First-principles data

Crystal  Case  Method  Remark  Molecular E_ads, negative for exothermic adsorption [eV]
methylated amorphous SiO2 (a model of SiOCH), with 2.8 Si-CH3 and 1.4 OH per nm²  pyrrole adsorbed, 1.45 nm² cell  rev-vdW-DF2//r²SCAN+rVV10  not checked against measurements; one patch of a glass that a learned potential made; the slab may have a lower form  -0.64
a-Si3N4 slab terminated by NH2 (4.3 nm⁻²) and NH (4.3 nm⁻²)  HfCl4 adsorbed on a full inhibitor layer of pivalic acid (bound by tBuCOOH + NH2* → C5H9O2* + NH3; 3.4 per nm²), 1.16 nm² cell  r²SCAN+rVV10  not checked against measurements; one patch of a glass that a learned potential made; the slab has a lower form  -0.38